{"compound": "ferroelectric orthorhombic HfO2", "system": "scandium–fluorine complex (Sc(Hf)–F(O))", "method": "r2SCAN meta-GGA", "metastable transition level above valence band (0/-1) [eV]": 4.93, "metastable transition level above valence band (-1/-2) [eV]": 4.72}
{"compound": "α-Al2O3", "space_group": "R-3c", "system": "C on Al's site", "method": "PBE0", "metastable transition level above valence band (-1/-2) [eV]": 6.60}
{"compound": "monoclinic ZrO2", "system": "oxygen–niobium complex (O(i)–Nb(Zr))", "method": "HSE06 hybrid DFT", "metastable transition level above valence band (0/-1) [eV]": 1.79, "metastable transition level below conduction band (0/-1) [eV]": 3.42}